1. rhombohedral Bi2Se3(0001) contacted by L21 Co2MnGe(111): r2SCAN+rVV10 with HSE06 band edges (remark: this method failed a lab check: a barrier's change between two metals on one substrate) p-SBH 1.21 eV